{"formula": "unsupported 8-cation-layer ZrO2 (-111) slab cleaved from the monoclinic P21/c phase", "case": "bare", "xc": "one-shot HSE06 on r2SCAN+rVV10 orbitals and geometries", "remark": "not checked against measurements", "E_surf (mean of both faces) [J/m²]": 1.04, "energy above the bulk monoclinic (P21/c) polymorph [meV per cation]": 180.3}